Simulation summary

When Mg diffusion in bulk Ir is calculated with DFT (PBEsol) (remark: the same calculation in r2SCAN missed its lab check), the energy difference between substitutional Mg and the most stable state of Mg there is 0.00 eV and the energy of substitutional Mg paired with an Ir-site vacancy, relative to the lowest-energy Mg state there is 1.84 eV.